| crystal | symmetry | system | method | ionization potential [eV] |
|---|---|---|---|---|
| Sr₃Al₂As₄ | C2/c | (101)-oriented surface | r2SCAN+rVV10 | 4.04 |
| alpha-CoI₂ | - | (0001)-oriented surface | r2SCAN+rVV10 | 6.00 |
| ZnGe(SO₄)₃ | R3c | (11-20)-oriented surface | r²SCAN | 8.20 |
| Na₃BeAlSi₂O₈ | P2₁2₁2 | (011)-oriented surface | r²SCAN | 5.73 |